First-principles data

- electron-attachment-induced fragmentation of vapor-phase ZrCl(NH₂) into Zr(NH₂)⁻ and neutral Cl: PBE0-D3(BJ)//ωB97X-D3(BJ) (remark: not checked against measurements; a ground state's spin is unsure) 0 K thermochemical limit for the reaction 4.77 eV
- neutral Ne atom interacting with a neutral As atom in vacuum, lowest electronic state found, relative to the separated-atom limit: scalar-relativistic r2SCAN (remark: not checked against measurements) interaction potential at an internuclear distance of 2.8 Å 0.123 eV, interaction potential at an internuclear distance of 3 Å 0.056 eV, interaction potential at an internuclear distance of 3.25 Å 0.017 eV
- HEtCp molecule adsorbed on the (211) surface of iridium, EtCpH: 1-ethylcyclopentadiene: optB88-vdW//rev-vdW-DF2 (remark: the same calculation in rev-vdW-DF2 missed its lab check on binding energies) adsorption free energy in the harmonic approximation at 200 °C and 10 Pa -1.93 eV, adsorption free energy in the harmonic approximation at 300 °C and 10 Pa -1.63 eV, adsorption free energy in the harmonic approximation at 400 °C and 10 Pa -1.33 eV
- am-InGaZnO₄, O atom (neighbours Ga at 1.94 Å (which has 6 O), Ga at 1.96 Å (5 O), Ga at 1.97 Å (5 O), Zn at 2.25 Å (4 O); 3.95 Å from the defect) at interstitial H (charge -1; as H on metal; nearest metals Ga at 1.7 Å, Zn at 1.7 Å, Ga at 3.0 Å, In at 3.3 Å and Ga at 3.4 Å): r2SCAN ΔSCF (remark: not checked against measurements; a learned potential made the glass; the structure isn't a minimum in HSE06; usually not the lowest form at this charge; without the cell's charged background, about 0.2 eV higher per unit of positive charge) EB(O 1s) − ⟨EB(O 1s, defect-free film)⟩ -0.01 eV
- epsilon-Au₃In, DFT-r2SCAN optimised structure, a0 < c0 < b0: r2SCAN + SOC + Boltzmann transport with a constant mean free path (remark: not checked against measurements) transverse Lorentz-force magnetoresistance Δρ/ρ (mean over three axes, B × MFP = 100 T nm) 2.5 %, transverse Lorentz-force magnetoresistance Δρ/ρ (mean over three axes, B × MFP = 1000 T nm) 53 %, orbital Δρ∥/ρ0 averaged over three axes at Bℓ = 100 T·nm 1.0 %, orbital Δρ∥/ρ0 averaged over three axes at Bℓ = 1000 T·nm 17 %
- (111)-oriented Cu₂O with a clean surface, ligand transfer O* + SOCl2 → O-SOCl* + Cl*, which hands Cl to a top Cu atom (originally bonded to 1 O), 1.24 nm^2 surface supercell: rev-vdW-DF2//r2SCAN+rVV10 (remark: not checked against measurements) adsorption energy of the reactant in the initial state, negative when bound -0.83 eV, reaction energy with the separated reactants as the zero of energy -2.42 eV
- bare tungsten(110), reaction HfCp(OMe)3 → Hf(C5H5)(OMe)2* + OMe* (HfCp(OMe)3 = (cyclopentadienyl)trimethoxohafnium), 1.13 nm² supercell, gas pressure 10 Pa: transition-state theory on optB88-vdW//r2SCAN+rVV10 (remark: r2SCAN+rVV10 missed its lab check on sticking probabilities) log10 of the first-order rate constant for reaction of the adsorbed species, in s⁻¹, at 250 °C 7.8
- one Zr atom on a substrate-free 1T-PtSe₂ single layer with an isolated Se vacancy in the upper atomic plane of Se, adatom binding site reached from the lower side: r2SCAN+rVV10 (remark: this method missed its lab check) height above the mid-plane of the sheet -2.27 Å
- amorphous mixed oxide of indium, gallium and zinc in the atomic proportions 4:2:3, H atom (neighbours Ga at 1.73 Å (which has 4 O), In at 1.97 Å (5 O); nearest O at 2.65 and 2.66 Å) at an O vacancy holding one H (charge +1; as H on metal; the missing O was bonded to 2 In and 1 Ga; nearest metals Ga at 1.7 Å, In at 2.2 Å, In at 2.3 Å, Zn at 2.7 Å and Zn at 3.5 Å): HSE06 on r2SCAN geometries (remark: such values missed their lab check, which had only other elements; a learned potential made the glass) nuclear quadrupole coupling constant C_Q of ²H 0.057 MHz, electric-field-gradient (EFG) asymmetry η 0.34
- bare Co(0001), full inhibitor layer of (dimethylamino)trimethylsilane (bound by SiMe3(NMe2) → SiC5H14N* + ½ H2), 1.47 nm² cell, 2.0 molecules per nm²: r2SCAN+rVV10 diameter of the largest hole left once the weakest-bound molecule is removed 6.4 Å, fractional coverage based on van der Waals radii 0.81, diameter of the largest opening between the molecules 2.8 Å, ⟨z_top⟩ of the adsorbed molecules relative to the surface 5.9 Å
- missing O atom near the interface of amorphous Al₂O₃ with amorphous In₃GaZn₂O₈, at a depth of 0.1 Å in amorphous In₃GaZn₂O₈ from interface 1, with 1 Al, 1 Ga and 1 In nearest neighbors: TASK (remark: one site in one model; a metastable level in HSE06; the glass itself may hold the carrier; the same calculation in HSE06 missed its lab check) trap energy ET − EV for the +1/0 transition, with respect to the a-In₃GaZn₂O₈ valence band 1.75 eV
- amorphous HfO₂ with 6.7×10¹⁴ OH/cm², reaction O-H* + Hf(NMe2)4 → O-Hf(NMe2)3* + HNMe2 (Hf(NMe2)4 = tetrakis(dimethylamido)hafnium) at a full inhibitor layer of iodoethane (bound by EtI → C2H5* + I*; 1.7 per nm²), simulation cell cross-section 1.19 nm²: HSE06-D3(BJ)//r2SCAN+rVV10 (remark: not checked against measurements; one patch of a glass that a learned potential made; other bonds change too) transition-state energy relative to the separated reactants -1.69 eV, shift of the transition-state energy by the inhibitor, inhibited less uninhibited surface, each at its best site 0.36 eV, reaction energy to the adsorbed products, relative to the separated reactants -2.40 eV, reaction energy including product desorption, relative to the separated reactants -1.39 eV